According to ωB97M-V/SMD//B3LYP-D4, the aqueous reaction H2O2 + SiF(OH)2(OSiH3) → SiF(OH)2(OOH) + SiH3(OH) (undissociated molecules at 1 mol/L in pure water, no explicit solvent) (remark: checked against only a few measurements) has a ΔG_rxn at 25 °C of 33.7 kJ/mol and a Δ_rE (electronic) of 35.1 kJ/mol.
According to ωB97M-V//ωB97X-D3(BJ), gaseous MoCl(CO) (name: carbonylchloromolybdenum) (remark: an electronic state is unsure) has an energy of the optimised anion relative to the vertically formed anion of -0.15 eV.
At the r2SCAN+rVV10 level, tetrakis(dimethylamido)molybdenum adsorbed on amorphous TiO2 with 4.1 OH per nm² (1.46 nm² cell) (remark: an electron probably moves on adsorption; one patch of a glass that a learned potential made) shows an adsorption-induced dipole moment per cell, positive if its positive end points away from the surface of 1.30 e Å, a zero-point energy (ZPE) contribution to the adsorption energy of 0.20 eV and an entropy change upon adsorption within the harmonic approximation, T = 250 °C, p = 1 bar of -267 J/(mol K).
At the r2SCAN+rVV10 level, the reaction SiH4(g) → SiH3* + H* (dissociative adsorption) at the two atoms of one dimer (bare Si and bare Si) on clean Si(001)-2x1, one subsurface Ga just under the site (2.36 nm² cell) shows a TS distance between the two Si atoms that become bonded of 2.78 angstrom, a transition-state interatomic distance of the H–Si bond made in the reaction of 1.58 angstrom, a R(Si-H) in the transition-state geometry, bond broken of 1.76 angstrom and a lower bound on the magnitude of the imaginary frequency at the transition state of 188 cm^-1.
At the hybrid DFT (HSE06) level, the point defect Alᵢ in 2H-MoSe₂ (remark: a lower state may be missing; a further charge may be stable; this method missed its lab check) shows a lowest thermodynamically stable charge state of 0.00 e.
According to DFT (r2SCAN), a Ga atom (bonded to 4 O; 3.96 Å from the defect) at an O vacancy holding one H (charge -1; as H on metal; the missing O was bonded to 1 In, 1 Ga and 1 Zn; nearest metals Ga at 2.1 Å, Zn at 2.3 Å, Zn at 3.1 Å, In at 3.4 Å and Zn at 3.5 Å) in a-In–Ga–Zn–O with cation ratio In:Ga:Zn = 1:3:6 (remark: not checked against measurements; a learned potential made the glass; it may ionize in a larger cell; metals trap two of the electrons, and in HSE06 such forms are almost never as stable as charge +1; without the cell's charged background, about 0.2 eV higher per unit of positive charge; with the core hole its sign may differ) has a Ga 1s XPS binding energy shift (initial-state approximation) referenced to the mean of all Ga sites in the defect-free film of 0.49 eV and an initial-state ΔBE(Ga 1s) vs. the same atom without the defect of -0.02 eV.
According to r2SCAN + a Boltzmann size-effect model, Ni5Ga3 in Cmmm ((100) top surface, current along [001], single crystal with fully diffuse surfaces, with the a axis shorter than b) (remark: not checked against measurements; its bulk resistivity comes from a calculation that missed its lab check) has a film resistivity ρ at t = 5 nm, T = 295 K of 25.8 μΩ-cm, a film resistivity ρ at t = 10 nm, T = 295 K of 19.7 μΩ-cm and a film resistivity ρ at t = 20 nm, T = 295 K of 16.2 μΩ-cm.
At the RPBE level, InTaS₂ in P6̄m2 shows a lattice constant a of 3.367 angstrom and a lattice parameter c of 9.139 angstrom.
At the r2SCAN + T-matrix and Boltzmann transport level, the point defect Nb_Mg in MgO in Fm3̄m (neutral, 3 unpaired electrons, 1e20 defects/cm³) (remark: this method missed its lab check; leaves out scattering by the defect's spin or reorientation) shows an average phonon-defect scattering rate at 2 THz due to force-constant changes only of 0.30 ns⁻¹, an average phonon-defect scattering rate at 3 THz due to force-constant changes only of 1.4 ns⁻¹, an average phonon-defect scattering rate at 4 THz due to force-constant changes only of 4.2 ns⁻¹, an average phonon-defect scattering rate at 6 THz due to force-constant changes only of 17 ns⁻¹, an average phonon-defect scattering rate at 8 THz due to force-constant changes only of 42 ns⁻¹ and an average phonon-defect scattering rate at 12 THz due to force-constant changes only of 130 ns⁻¹.
At the r2SCAN+rVV10 level, the reaction SiHCl3(g) → SiHCl2* + Cl* (dissociative adsorption; the two halves go to the two atoms of one dimer) at whichever two nearby dimer atoms give the lowest path (bare Ge and bare Ge) on 2×1-reconstructed clean Ge(001) (2.56 nm² cell) shows a change in activation energy on including ZPE, with the adsorbed state as the initial state of -0.02 eV, a difference in zero-point energy between the transition state and the separated reactants of -0.01 eV, a zero-point vibrational contribution to ΔE_ads in the pre-reaction state of 0.01 eV and a change in the product's energy relative to the separated reactants on including ZPE of 0.01 eV.
According to ωB97M-V//ωB97X-D3(BJ), the gas-phase dissociative ionization e⁻ + Si(NMe2)(OMe)3 → Si(OMe)3⁺ + NMe2 + 2 e⁻ (remark: not checked against measurements) has an E_th (thermochemical, 0 K) of 10.41 eV.
At the harmonic transition-state theory on r2SCAN+rVV10//rev-vdW-DF2 level, the reaction Ni(EtCp)* + H* → Ni* + EtCpH* on Si-terminated NiSi2(111) (EtCpH: 1-ethylcyclopentadiene) (remark: the same calculation in rev-vdW-DF2 missed its lab check on barriers; the path may rise further; only an estimate, as no saddle converged) shows a log10(k_f/s⁻¹) at 200 °C, per site at unit coverages of -2.5, a log10(k_f/s⁻¹) at 300 °C, per site at unit coverages of 0.3, a log10(k_f/s⁻¹) at 400 °C, per site at unit coverages of 2.2 and a log10 of the backward rate constant in site⁻¹ s⁻¹ at 300 °C and unit coverages of 3.5.
According to optB88-vdW//rev-vdW-DF2, CH₂CHC/Al₃Ti(110) (Al-terminated) (remark: the same calculation in rev-vdW-DF2 missed its lab check) has an E_f (vs. CH₄(g), H₂(g)) of 3.20 eV.
At the DFT-LDA level, tetragonal P42/nmc HfO₂ with In substituting 18.8% of the cation sites and charge-compensating vacancies on 4.69% of the O sites (stress-free, one quasi-random Hf26In6O61 cell) (remark: not checked against measurements; the tetragonal cell is distorted, and is tetragonal only on average) shows an average ion-clamped dielectric constant ε_∞ of 5.10.
According to PBEsol on r2SCAN+rVV10 geometries, a shorted capacitor of wurtzite Al0.67Sc0.33N (0001) between Si-ended NiSi2(111) electrodes (8 cation planes thick, ordered alloy with zigzag chains of the rarer cation, fluorite-type NiSi2 strained to fit the film, abrupt single-domain model, polarized from bottom to top, with one N vacancy in the outermost layer at the bottom interface, one per 83 Å², neutral cell) (remark: not checked against measurements) has an uncorrected E_vac relative to N₂ at 0 K of 2.45 eV.
According to harmonic transition-state theory on optB88-vdW//rev-vdW-DF2, the reaction Cu(Me-amd)* → Cu* + Me-amd* on Cu(111) (Me-amd: N,N'-dimethylacetamidinate) (remark: the same calculation in rev-vdW-DF2 missed its lab check on barriers; the saddle has no imaginary mode on a rigid slab) has a log₁₀ of the forward rate constant k_f (s⁻¹) at 200 °C of 11.4, a log₁₀ of the forward rate constant k_f (s⁻¹) at 300 °C of 11.6, a log₁₀ of the forward rate constant k_f (s⁻¹) at 400 °C of 11.8, a log10 of the backward rate constant in site⁻¹ s⁻¹ at 300 °C and unit coverages of 11.4 and a log10 of the reactive sticking coefficient at 300 °C of 0.0.
At the HSE06 at r2SCAN's lattice level, F on O's site next to P on Si's site in α-quartz SiO2 in P3221 (charge 0, C1 symmetry, local vibrational mode: the 3rd highest of 3, mostly of atoms other than the defect's P and F, in a phonon gap) (remark: its lab check passed, but had no case like this) shows a harmonic wavenumber of 933 cm^-1.
According to r2SCAN+rVV10, the etch step *AlF + *F → AlF2(g) (the Al is an adatom, and takes F from the terrace) on Al(111) with 8.2 F/nm² on the terrace (1.10 nm² cell) (remark: not checked against measurements; the initial surface has a lower form) has a reaction energy to the adsorbed product in its lowest form found of -1.00 eV.
At the PBE0-D3(BJ)/SMD//B3LYP-D4 level, the aqueous reaction with reactants H₂O and GaCl₂(SbH₂)(H₂O) and products GaCl₂(OH)(H₂O) and SbH₃ (undissociated molecules at 1 mol/L in pure water, no explicit solvent) (remark: checked against only a few measurements) shows a ΔG_rxn at 25 °C of 20.4 kJ/mol.
At the DFT (PBEsol) level, randomly placed interstitial N atoms in NiAl in Pm3̄m (6.1 per 100 lattice sites) shows a typical nearest-neighbour N–N separation of 3.15 angstrom, a typical interatomic distance from nitrogen to the closest aluminum atom of 1.92 angstrom, a typical interatomic distance from nitrogen to the closest nickel atom of 1.88 angstrom, a typical nearest-neighbour Al–Al separation of 2.79 angstrom, a typical interatomic distance from aluminum to the closest nickel atom of 2.41 angstrom and a typical nearest-neighbour Ni–Ni separation of 2.74 angstrom.
According to DFT (PBEsol), the solute Cu on the (0001) surface of Ru in P63/mmc (unreconstructed, with the A step (close-packed, with a square microfacet), on the vicinal (01-19) surface with terraces 10.5 Å wide on average, between A and B steps in turn, one Cu per 8.1 Å of step, with Cu attached to the step as an adatom) has a height relative to the unrelaxed step edge of -0.13 angstrom, a lateral position relative to the bulk-terminated step edge (lower-terrace side positive) of 2.16 angstrom and a closest Cu-Ru contact of 2.50 angstrom.
At the HSE06 ΔSCF on r2SCAN geometries level, an O atom (neighbours Ga at 1.82 Å (which has 4 O), Zn at 1.90 Å (5 O), Zn at 2.03 Å (4 O), Zn at 2.22 Å (5 O)) in amorphous In-Ga-Zn oxide (In:Ga:Zn = 1:1:2) (defect-free, quenched sample 4) (remark: not checked against measurements; a learned potential made the glass) shows an O 1s core-level binding energy shift relative to the O average in the defect-free film of -0.51 eV.
At the r2SCAN + Boltzmann transport with a constant mean free path level, BaCd11 in I41/amd (r2SCAN structure) (remark: not checked against measurements) shows a Δρ_⊥/ρ_0 (orbital, averaged over three axes, Bλ = 100 T·nm) of 4.8 %, a Δρ_⊥/ρ_0 (orbital, averaged over three axes, Bλ = 1000 T·nm) of 75 %, an orbital Δρ/ρ (B ∥ I, three-axis average, Bℓ = 100 T nm) of 2.5 % and an orbital Δρ/ρ (B ∥ I, three-axis average, Bℓ = 1000 T nm) of 25 %.
At the LAK level, D019 WIr₃ (r2SCAN structure) shows a specific Sharvin conductance, (0001) plane of 0.713 ×10¹⁵ S/m², a specific Sharvin conductance, (101̄0) plane of 0.617 ×10¹⁵ S/m², a specific Sharvin conductance, (112̄0) plane of 0.611 ×10¹⁵ S/m² and a specific Sharvin conductance, (101̄1) plane of 0.749 ×10¹⁵ S/m².